Calculated properties

* RhBiSe (P2₁3, cubic): LDA volume 20.2 Å³/atom